Formula; Symmetry; System; Theory; Remark; Result
the gas-phase dissociative ionization e⁻ + AlH(NH2) → AlH + NH2⁺ + 2 e⁻; -; -; CCSD(T)//ωB97X-D3(BJ); not checked against measurements; thermochemical threshold at 0 K 14.18 eV
O absorbed interstitially just under the (110) surface of Rh; -; 1.6 O atoms/nm², most stable site 2.15 to 4.3 Å deep; rev-vdW-DF2; -; "maximum relaxation distance of any host atom 0.44 angstrom; host-lattice strain energy 1.89 eV"
ordinary oxygen site in the vicinity of the interface of amorphous HfO2 on amorphous InGaZnO4; -; 0.9 Å into the amorphous InGaZnO4 from interface 2, total charge +1, reaction: O-H → H on another O, sought towards the channel's middle; r2SCAN + harmonic transition-state theory; "one path at one site in one model; only H's modes are counted; no tunnelling; not checked against measurements"; "factor by which the forward reaction is faster with hydrogen than with deuterium at 125 °C 3.5; factor by which the forward reaction is faster with hydrogen than with deuterium at 400 °C 2.3; factor by which the reverse reaction is faster with hydrogen than with deuterium at 125 °C 3.5; factor by which the reverse reaction is faster with hydrogen than with deuterium at 400 °C 2.2"
β-Si3N4(0001) with 6.0 NH2 and 6.0 NH per nm²; -; "surface N atom (bonded to H and Si, and to Si of the adsorbate; 0.1 Å below the adsorbate-free surface's top heavy atom) beside the adsorbed product of the step N-H* + N-SiH(NMe2)2* → (N)2SiH(NMe2)* + HNMe2 (earlier: SiH(NMe2)3 binds at N-H and loses NMe2 as HNMe2), coverage 0.67 per nm²"; PBEsol ΔSCF on r2SCAN+rVV10 geometries; "its lab check passed, but had no case like this; the product may have lower forms"; "binding energy E_b of the nitrogen 1s level with respect to the vacuum level of the surface without adsorbates (calibrated to one measured line) 401.20 eV; N 1s CLS relative to the substrate component 0.65 eV"
MoBr3⁺ formation from gas-phase MoClBr3 (e⁻ + MoClBr3 → MoBr3⁺ + Cl + 2e⁻); -; -; B2GP-PLYP-D3(BJ)//ωB97X-D3(BJ); not checked against measurements; thermochemical threshold at 0 K 12.04 eV
Cr solute at the (10-12)[1-210] symmetrical tilt grain boundary in hcp Ru; -; one solute atom per 0.69 nm²; RPBE; only its sign in r2SCAN was checked against measurements; Δ(2γ_int) per solute atom in the Rice-Wang model, solute in the as-cleaved position (negative = embrittling) 0.41 eV
junction of face-centered cubic rhodium (111) with RuAl(110) in the CsCl structure; -; listed from the bottom up, matched at 10:5 surface cells, strained by up to 2.5%, close-packed rows parallel; r2SCAN + Landauer transport; "this method missed its lab check on sharp joins of pure metals; an idealized interface; it has moments that may be an artifact"; "RA product 0.990 fΩ m²; average electron reflection coefficient, incident from the bottom Rh 71.4 %; R̄ for electrons incident from the upper RuAl 53.4 %; Landauer conductance per unit area 0.6309 ×10¹⁵ S/m²"
rutile germanium dioxide; -; oxygen vacancy, charge +1, spin 1/2, about C2v symmetry, nucleus: Ge with 6 O at 1.87 to 1.91 Å, 3.42 Å from the atom with the most spin, mean of 4 alike; DD-PBE0 on HSE06 geometries; this charge is never the stable one; "⁷³Ge quadrupolar coupling constant 16.8 MHz; ∫(ρ↑ − ρ↓) dV over the atom's Voronoi cell 0.004 electrons"
reaction Ni(CH3CH(CH2)NC(CH3)NCH(CH3)CH3)(iPr-amd)* → Ni(iPr-amd)* + CH3CH(CH2)NC(CH3)NCH(CH3)CH3* on Al/Ni-terminated NiAl(110); -; iPr-amd: N,N'-diisopropylacetamidinate; optB88-vdW//rev-vdW-DF2; the same calculation in rev-vdW-DF2 missed its lab check; activation barrier relative to the adsorbed reactant 0.29 eV
Al(CH3)2Cp adsorbed on Al/Co-terminated CoAl(110); -; -; rev-vdW-DF2; some starts fell apart, so it may be short-lived; "nearest surface Co distance from adsorbate Al 2.29 angstrom; shortest aluminum-aluminum bond from adsorbate to surface 2.79 angstrom; nearest surface Co distance from adsorbate C 2.04 angstrom; nearest surface Al distance from adsorbate C 2.34 angstrom; nearest surface Co distance from adsorbate H 1.64 angstrom; longest Al-C bond length in the adsorbate 2.26 angstrom"
F⁻ attack on a Si(GeH3)2F-GeH3 cluster representing SiGe with Si–Ge bond rupture in aqueous medium; -; 3 further explicit waters, etchant at 1 mol/L, associative path; PBE0-D3(BJ)/SMD//B3LYP-D4; this method missed its lab check; G_rel of the product complex (25 °C, reference: infinitely separated reactants) -46.2 kJ/mol
solid Rh(C11H18P)(CO) (C11H18P has SMILES CCP(CC)CCc1cc[cH-]c1); -; molecular crystal, space group Pna21, 4 formula units per primitive cell; rev-vdW-DF2; -; "mean r(Rh–C) 2.217 angstrom; mean r(Rh–P) 2.229 angstrom; shortest intermolecular C···H distance 2.57 angstrom; shortest intermolecular hydrogen–hydrogen contact distance 2.18 angstrom; shortest intermolecular carbon–carbon contact distance 3.36 angstrom; shortest intermolecular Rh···C distance 4.24 angstrom"
vapor-phase ligand metathesis of TaBr5 with AlI3 giving TaBr4I and AlBrI2; -; -; ωB97X-D3(BJ); -; "entropy of reaction at 298 K and 1 bar 18.0 J/(mol K); ΔZPE_rxn 0.0 kJ/mol"
free-standing (001) slab of tetragonal (P42/nmc) ZrO2 with 6 cation layers; -; indexed on a 3.6 × 3.6 × 5.2 Å cell, bare; LDA on r2SCAN+rVV10 geometries; not checked against measurements; "E_surf (mean of both faces) 1.66 J/m2; energy with respect to the bulk monoclinic (P21/c) phase 502.1 meV per cation; bulk energy of the parent phase with respect to monoclinic P21/c bulk 54.7 meV per cation; magnitude of the vacuum potential step across the slab 0.00 eV"
the reaction SiH3CH3* → SiH2CH3* + H* on Si-terminated Mo3Si(110); -; -; harmonic transition-state theory on optB88-vdW//rev-vdW-DF2; the same calculation in rev-vdW-DF2 missed its lab check on barriers; "log10 of the forward rate coefficient in s⁻¹ at 200 °C 9.3; log10 of the forward rate coefficient in s⁻¹ at 300 °C 10.0; log10 of the forward rate coefficient in s⁻¹ at 400 °C 10.4; log10 of the reverse rate coefficient in s⁻¹ per surface site at 300 °C, for unit coverages of the reacting species 10.9; log10 of the reactive uptake coefficient per gas-surface collision at T = 300 °C 0.0"
amorphous GeSe2 (a-GeSe2); -; -; r2SCAN+rVV10; a learned potential made the glass; theoretical bandgap including band-tail states 1.23 eV
Ag–In pair (neutral atoms, isolated); -; lowest electronic state found; scalar-relativistic r2SCAN; -; "energy of the next electron configuration found above the lowest at 0.5 Å separation 0.29 eV; energy of the next electron configuration found above the lowest at 0.6 Å separation 0.57 eV; energy of the next electron configuration found above the lowest at 0.7 Å separation 0.92 eV; energy of the next electron configuration found above the lowest at 0.9 Å separation 0.57 eV; energy of the next electron configuration found above the lowest at 1 Å separation 0.26 eV; energy of the next electron configuration found above the lowest at 1.1 Å separation 0.80 eV"
monoclinic hafnium oxide; -; substitutional gold impurity at the hafnium site, net spin 1 μB at charge +2 and 0 μB at charge +1; HSE06; "the host also self-traps holes; such energies were too low in their lab check"; vertical photoionization energy for hole emission from charge state +2 1.44 eV
gas-phase dissociative ionization e⁻ + SiMe3F → SiMe2F + CH3⁺ + 2 e⁻; -; -; ωB97M-V//ωB97X-D3(BJ); not checked against measurements; thermochemical threshold at 0 K 13.86 eV
cubic LiIrIn2; Fm-3m, #225; r2SCAN structure; LAK + Boltzmann transport with a constant mean free path; the same calculation in r2SCAN missed its lab check; ordinary low-field Hall coefficient R_H at 295 K (negative for electrons) 0.707 ×10⁻¹⁰ m³/C
N absorbed interstitially just under the (111) surface of Ir; -; 1.7 N atoms/nm², most stable site 2.15 to 4.3 Å deep; rev-vdW-DF2; -; "maximum relaxation distance of any host atom 0.46 angstrom; host-lattice strain energy 1.75 eV"
gas-phase reaction RuO4 + Si(OH)2(OSiH3)2 → RuO3(OSi(OH)(OSiH3)2)(OH); -; "second reactant: a molecular model of a geminal silanol; surface modeled: silica"; r2SCAN-D4//ωB97X-D3(BJ); "not checked against measurements; a species has a lower, rearranged form"; enthalpy change of the reaction at 298 K 84.9 kJ/mol
diamond cubic Si; Fd-3m; Sn on Si's site next to interstitial H, net spin 1 μB at charge 0 and 0 μB at charge -1; HSE06; "one charge is never the lowest (negative U); such barriers missed their lab check, and real ones can be far lower"; "Marcus electron-capture barrier, q = 0 0.45 eV; hole capture barrier from Marcus theory (initial charge state -1) 0.50 eV"
Re substituting for Mo at the Σ3 (111)[1-10] symmetric tilt grain boundary in bcc Mo; -; one Re atom per 0.17 nm² of boundary, pulled along its normal at 0 K with the lateral lattice held, 30-site bicrystal 4.5 Å across at its narrowest with boundaries 14 Å apart, strain counted from the clean bicrystal's length, tension positive; RPBE; -; "σ_nn(ε = 0%) -0.2 GPa; σ_nn(ε = 3%) 8.9 GPa; σ_nn(ε = 6%) 16.5 GPa; σ_nn(ε = 9%) 22.4 GPa; σ_nn(ε = 12%) 27.1 GPa; σ_nn(ε = 15%) 30.7 GPa"